First-principles data

Task: estimate the r2SCAN result for the (108) Fe8Co7Ni surface [P4/mmm].
Answer: E_surf 2.53 J/m2